Simulation summary

With r²SCAN, we obtain for phosphorus on the antimony site (P_Sb) in cubic Y3Cu3Sb4 (space group I-43d) (1 in 16) a substitution energy of -0.01 eV.
Calculations on bismuth on the germanium site (Bi_Ge) in trigonal Ti5Ge3 (space group P-31m) (1 in 18) with DFT-LDA (remark: doubtful: it includes the strain energy of another functional's geometry) yield a substitution energy of 2.06 eV.